Simulation summary

transition-state theory on optB88-vdW//r2SCAN+rVV10 run on pristine C54-TiSi2(001), reaction Hf(NMe2)4 → Hf(NMe2)3* + NMe2* (Hf(NMe2)4 = tetrakis(dimethylamido)hafnium) at a full inhibitor layer of trimethoxy(propyl)silane (bound by Si(nPr)(OMe)3 → SiC5H13O2* + CH3O*; 1.3 per nm²), 1.57 nm² cell, gas at 10 Pa (remark: not checked against measurements; from a constrained structure, not a true saddle; the slab has a lower form; with estimated vibrations) finished: common logarithm of the net per-site reaction rate in s⁻¹ at 150 °C, competition from other reactions ignored = -19.9, common logarithm of the net per-site reaction rate in s⁻¹ at 250 °C, competition from other reactions ignored = -17.5, common logarithm of the net per-site reaction rate in s⁻¹ at 350 °C, competition from other reactions ignored = -16.0
transition-state theory on optB88-vdW//r2SCAN+rVV10 run on bare TiN(100) surface, reaction [C2H3O2]* + Ru(dmbd)(CO)3 → [C2H3O2]Ru(dmbd)(CO)2* + CO (Ru(dmbd)(CO)3 = tricarbonyl(2,3-dimethylbutadiene)ruthenium) at a full inhibitor layer of acetic acid (bound by AcOH → C2H3O2* + ½ H2; 5.6 per nm²), 1.78 nm² cell, gas at 10 Pa (remark: not checked against measurements; from a constrained structure, not a true saddle; its electronic state is in doubt; the final products' energy is unknown; with estimated vibrations) finished: common logarithm of the net per-site reaction rate in s⁻¹ at 150 °C, competition from other reactions ignored = -47.5, common logarithm of the net per-site reaction rate in s⁻¹ at 250 °C, competition from other reactions ignored = -39.1, common logarithm of the net per-site reaction rate in s⁻¹ at 350 °C, competition from other reactions ignored = -33.4
transition-state theory on r2SCAN+rVV10 run on hydroxylated m-ZrO2(-111) with 4.5 bridging OH/nm², reaction O-H* + MoCl5 → O-MoCl4* + HCl at a full inhibitor layer of (dimethylamino)trimethylsilane (bound by SiMe3(NMe2) + H* → SiC3H9* + C2H7N; 3.0 per nm²), 1.33 nm² cell, gas at 10 Pa (remark: not checked against measurements; a surface atom is drawn up, over an unknown barrier; from a constrained structure, not a true saddle; other bonds change too; with estimated vibrations) finished: common logarithm of the net per-site reaction rate in s⁻¹ at 250 °C, competition from other reactions ignored = -19.8, common logarithm of the net per-site reaction rate in s⁻¹ at 400 °C, competition from other reactions ignored = -15.5, common logarithm of the net per-site reaction rate in s⁻¹ at 550 °C, competition from other reactions ignored = -12.7
transition-state theory on HSE06-D3(BJ)//r2SCAN+rVV10 run on amorphous SiO2 with 4.1 OH/nm², reaction [C2H3O2]* + Hf(OtBu)4 → OtBu* + [C2H3O2]Hf(OtBu)3 (Hf(OtBu)4 = tetrakis(tert-butoxo)hafnium) at a full inhibitor layer of acetic acid (bound by AcOH + OH* → C2H3O2* + H2O; 3.4 per nm²), 1.45 nm² cell, gas at 10 Pa (remark: not checked against measurements; an unconfirmed saddle; one patch of a glass that a learned potential made; the slab has a lower form; with estimated vibrations) finished: common logarithm of the net per-site reaction rate in s⁻¹ at 150 °C, competition from other reactions ignored = -8.4, common logarithm of the net per-site reaction rate in s⁻¹ at 250 °C, competition from other reactions ignored = -7.9, common logarithm of the net per-site reaction rate in s⁻¹ at 350 °C, competition from other reactions ignored = -7.6
transition-state theory on rev-vdW-DF2//r2SCAN+rVV10 run on amorphous Al2O3 with 7.2 OH/nm², reaction [C4H9O3P]H* + HfCl4 → [C4H9O3P]HfCl3* + HCl at a full inhibitor layer of butylphosphonic acid (bound by BuPO3H2 + OH* → PC4H10O3* + H2O; 5.4 per nm²), 1.11 nm² cell, gas at 10 Pa (remark: not checked against measurements; a product has no bond to the surface, and might desorb; from a constrained structure, not a true saddle; one patch of a glass that a learned potential made; other bonds change too; the reference layer relaxed to a lower form; the slab has a lower form; the top may be a constrained point on the way into the layer; with estimated vibrations) finished: common logarithm of the net per-site reaction rate in s⁻¹ at 150 °C, competition from other reactions ignored = -6.4, common logarithm of the net per-site reaction rate in s⁻¹ at 250 °C, competition from other reactions ignored = -5.2, common logarithm of the net per-site reaction rate in s⁻¹ at 350 °C, competition from other reactions ignored = -4.3
transition-state theory on r2SCAN+rVV10 run on clean (110) surface of tungsten, reaction Si2Cl6 → Si2Cl6* (between the inhibitors) at a full inhibitor layer of (dimethylamino)trimethylsilane (bound by SiMe3(NMe2) → SiC5H14N* + ½ H2; 2.0 per nm²), 1.48 nm² cell, gas at 10 Pa (remark: not checked against measurements; from a constrained structure, not a true saddle; other bonds change too; the inhibitors move aside, over an unknown barrier; the top may be a constrained point on the way into the layer; with estimated vibrations) finished: common logarithm of the net per-site reaction rate in s⁻¹ at 250 °C, competition from other reactions ignored = -9.4, common logarithm of the net per-site reaction rate in s⁻¹ at 400 °C, competition from other reactions ignored = -7.5, common logarithm of the net per-site reaction rate in s⁻¹ at 550 °C, competition from other reactions ignored = -6.3
transition-state theory on optB88-vdW//r2SCAN+rVV10 run on clean (111) surface of copper, reaction [C2H5O]* + RuCp2 → C5H5* + [C2H5O]Ru(C5H5) (RuCp2 = bis(cyclopentadienyl)ruthenium) at a full inhibitor layer of ethanol (bound by EtOH → C2H5O* + ½ H2; 4.7 per nm²), less one molecule per cell,, 1.48 nm² cell, gas at 10 Pa (remark: not checked against measurements; a lower path may exist; an inhibitor lifts off the surface, over an unknown barrier; from a constrained structure, not a true saddle; the true top may be higher; with estimated vibrations) finished: common logarithm of the net per-site reaction rate in s⁻¹ at 150 °C, competition from other reactions ignored = -22.9, common logarithm of the net per-site reaction rate in s⁻¹ at 250 °C, competition from other reactions ignored = -18.4, common logarithm of the net per-site reaction rate in s⁻¹ at 350 °C, competition from other reactions ignored = -15.4
transition-state theory on rev-vdW-DF2//r2SCAN+rVV10 run on amorphous HfO2 with 6.7 OH per nm², reaction O-H* + HfCl4 → O-HfCl3* + HCl at a full inhibitor layer of iodoethane (bound by EtI → C2H5* + I*; 1.7 per nm²), 1.19 nm² cell, gas at 10 Pa (remark: not checked against measurements; one patch of a glass that a learned potential made; with estimated vibrations) finished: common logarithm of the net per-site reaction rate in s⁻¹ at 150 °C, competition from other reactions ignored = 1.3, common logarithm of the net per-site reaction rate in s⁻¹ at 250 °C, competition from other reactions ignored = 2.6, common logarithm of the net per-site reaction rate in s⁻¹ at 350 °C, competition from other reactions ignored = 2.0
transition-state theory on r2SCAN+rVV10 run on amorphous Si3N4 film surface with NH2 and NH site densities of 4.3 and 4.3 nm⁻², respectively, reaction N-H* + Hf(NEtMe)4 → N-Hf(NEtMe)3* + HNEtMe (Hf(NEtMe)4 = tetrakis(ethylmethylamido)hafnium) at a full inhibitor layer of acetylacetone (enol) (bound by Hacac + NH2* → C5H7O2* + NH3; 3.4 per nm²), 1.16 nm² cell, gas at 10 Pa (remark: not checked against measurements; from a constrained structure, not a true saddle; its edge-sharing tetrahedra may be unusually reactive; one patch of a glass that a learned potential made; the final products' energy is unknown; the slab has a lower form; with estimated vibrations) finished: common logarithm of the net per-site reaction rate in s⁻¹ at 150 °C, competition from other reactions ignored = -85.3, common logarithm of the net per-site reaction rate in s⁻¹ at 250 °C, competition from other reactions ignored = -70.0, common logarithm of the net per-site reaction rate in s⁻¹ at 350 °C, competition from other reactions ignored = -59.6
transition-state theory on optB88-vdW//r2SCAN+rVV10 run on clean (0001) surface of ruthenium, reaction HfCpCl3 → Hf(C5H5)Cl2* + Cl* (HfCpCl3 = trichloro(cyclopentadienyl)hafnium) at a full inhibitor layer of (dimethylamino)trimethylsilane (bound by SiMe3(NMe2) → SiC5H14N* + ½ H2; 1.9 per nm²), 1.57 nm² cell, gas at 10 Pa (remark: not checked against measurements; from a constrained structure, not a true saddle; the inhibitors move aside, over an unknown barrier; the product can fall back, so it assumes a further step that takes 1 s; the top may be a constrained point on the way into the layer; with estimated vibrations) finished: common logarithm of the net per-site reaction rate in s⁻¹ at 150 °C, competition from other reactions ignored = -2.2, common logarithm of the net per-site reaction rate in s⁻¹ at 250 °C, competition from other reactions ignored = -4.5, common logarithm of the net per-site reaction rate in s⁻¹ at 350 °C, competition from other reactions ignored = -6.1
transition-state theory on rev-vdW-DF2//r2SCAN+rVV10 run on amorphous TiO2 with 4.1 OH per nm², reaction O-H* + RuO4 → O-RuO3(OH)*, 1.46 nm² cell, gas at 10 Pa (remark: this method missed its lab check on sticking probabilities; one patch of a glass that a learned potential made; the product can fall back, so it assumes a further step that takes 1 s) finished: common logarithm of the net per-site reaction rate in s⁻¹ at 150 °C, competition from other reactions ignored = -18.0, common logarithm of the net per-site reaction rate in s⁻¹ at 250 °C, competition from other reactions ignored = -17.2, common logarithm of the net per-site reaction rate in s⁻¹ at 350 °C, competition from other reactions ignored = -16.6, common logarithm of the net per-site reaction rate in s⁻¹ at 450 °C, competition from other reactions ignored = -16.2